DFT results

Task: estimate the DFT-PBEsol result for a substitutional Mn impurity at the Mg site in AgCa3Mg2 (P4/mmm, no. 123) (1 in 8).
Answer: density of states within about 0.4 eV of the Fermi level 0.799 states/eV per atom, spin polarisation near the Fermi level -7.11 %, net spin moment of the cell 4.107 μB and largest spin moment on one atom 4.266 μB

Q: What does DFT-PBEsol give for monoclinic BaIrO3 (C2/m, no. 12)?
A: The density of states within about 0.4 eV of the Fermi level is 0.486 states/eV per atom, the spin polarisation near the Fermi level is -9.60 % and the largest spin moment on one atom is 0.444 μB.